Computed values

| crystal | space group | case | theory | remark | result | measured |
|---|---|---|---|---|---|---|
| AgCuZnSnSe4 | I-4 | neutral Zn vacancy, Zn-rich | DFT-r2SCAN | - | defect formation enthalpy ΔH_f 2.01 eV | - |
| Ba2MgAsP | Cmc21 | - | DFT-r2SCAN | - | modulus of rigidity (G) 23 GPa; E 57 GPa | - |
| iron rhodium silicide Fe64RhSi63 | Pm-3m | - | DFT-r2SCAN | - | mean atomic volume 10.2 Å3/atom | - |
| OsSb | P63/mmc | (21-30) surface | DFT-r2SCAN | - | surface energy σ 1.30 J/m^2 | - |
| strontium bismuth zirconium oxide Sr8BiZr7O24 | P-1 | - | r2SCAN0 | - | maximum local moment m_max 0.16 Bohr magnetons; magnetisation μ_0M 0.02 T | - |
| ZrVAl intermetallic | Amm2 | - | DFT-r2SCAN | - | modulus of rigidity (G) 68 GPa; E 170 GPa | - |
| Ag2Te4O11 | P-1 | - | DFT-HSE06 | - | net magnetic moment μ 0.00 Bohr magnetons per atom | - |
| Gd2AgIn3 | Pmm2 | (110) surface | DFT-r2SCAN | - | surface energy σ 0.93 J/m^2 | - |
| Hf4ZnN2 | Cmcm | - | DFT-r2SCAN | - | ΔH_f -1.24 eV/atom | - |
| TcBe16Sn8Ge7As32 | P-4 | - | DFT-r2SCAN | - | modulus of rigidity (G) 50 GPa; E 122 GPa | - |
| Ni2Si | Pnma | interstitial H | DFT-r2SCAN | - | binding energy of an extra hydrogen atom to the host lattice -0.99 eV; lattice volume expansion due to a single hydrogen interstitial 2.4 Å³; total magnetic moment of the cell with one extra H atom relative to the pristine cell 0.00 Bohr magnetons | - |
| Sn8O8(TeO4)(SO4)7 | C2 | - | r2SCANh | - | ΔH_f -1.47 eV/atom | - |
| neodymium nickel germanide NdNi6Ge4 | P-6m2 | (10-11) facet, nonmagnetic calculation | DFT-r2SCAN | - | surface energy σ 1.47 J/m^2 | - |
| scandium gallium sulfide Sc6GaS4 | Cmcm | - | r2SCAN+rVV10 | - | K_0 98 GPa | - |
| Th2SiCl2 | P-3m1 | - | r2SCAN+D4 | - | ΔH_f -1.66 eV/atom | - |
| Mg3NiRh2 | Cmmm | (110) surface, no spin | DFT-r2SCAN | - | work function φ 3.93 eV | - |
| calcium tin fluoride CaSnF6 | Fm-3m | (100) facet | band alignment in G0W0 (on r2SCAN's bands) | - | quasiparticle ionisation energy (IE) from G_0W_0 13.47 eV; E_vac − E_CBM (G0W0, most stable face) 2.43 eV | - |
| hafnium zirconium nitride HfZr2N3 | P-3m1 | - | DFT-PBEsol | - | ΔH_f -1.92 eV/atom | - |
| Ti5Cu3 intermetallic | P4/mmm | - | r2SCAN+rVV10 | - | K_0 138 GPa | - |
| C14 ZrAl2(11-23) surface | P63/mmc | - | DFT-r2SCAN | - | surface energy σ 1.89 J/m^2 | - |
| TcCo2Ga4 intermetallic | R-3m | - | DFT-r2SCAN | - | mean atomic volume 13.7 Å3/atom | - |
| titanium sulfide TiS3 | P21/m | Na in an interstitial position | a hydrogen-like model (on r2SCAN+rVV10's band mass) | a hydrogen-like estimate | depth of the donor charge transition level from the CBM 0.09 eV; ionization energy of the deepest defect level, measured from the nearer band edge 0.09 eV | - |
| PdPt7 intermetallic | Fm-3m | element: H | DFT-r2SCAN | - | average binding energy of interstitial H -0.21 eV; volumetric swelling on hydrogen uptake 19.7 %; hydrogen uptake in atoms per formula unit 6 | - |
| Hg4SiS6 | Cc | - | r2SCAN+rVV10 | - | crystallographic density D_x 6.65 g cm⁻³; formation energy ΔE_cp relative to the most competing phases 8 meV per atom; cohesive energy (E_coh) 2.76 eV/atom | density = 6.67 g/cm³ (monoclinic) |